Simulation summary

Compound  Symmetry  Case  Functional  Result
Hf-Sc-Fe compound HfSc2Fe  P4/mmm  same cell size and shape as HfTi2Fe  DFT-LDA  density of states within about 0.2 eV of the Fermi energy 0.892 states/eV per atom; Fermi velocity averaged over the Fermi surface 3.093 10⁵ m/s
manganese iron germanide MnFe3Ge8  C222  -2% [010] uniaxial strain  DFT-LDA  cell parameter a 4.876 Å; lattice constant b 7.975 Å; c lattice constant 8.180 Å; theoretical density 8.389 g/cc; mean nearest-neighbour distance 2.461 Å; distance from germanium to the closest atom in its first coordination shell 2.457 Å